Calculated properties

PET-OMAD-S (machine-learned potential) gives orthorhombic ordered Ba₀.₇₅Ca₀.₂₅Se in Cmmm, #65 (remark: without LO-TO splitting) a highest zone-center phonon frequency of 164 cm-1.

DFT-PBEsol predicts that La4Pd3O8 in I4/mmm (remark: without LO-TO splitting) has a highest zone-center phonon frequency of 600 cm-1.